Computed values

Formula, Symmetry, Theory, Mean atomic volume [Å^3/atom]
Ti10Sn2C9, R-3m, DFT-r2SCAN, 11.7
KSiH3S, P21/c, DFT-HSE06, 20.5
tetragonal GeSi4C5, I-4, DFT-HSE06, 10.6
CsHf3ZrN5, R3m, r2SCAN+rVV10, 13.7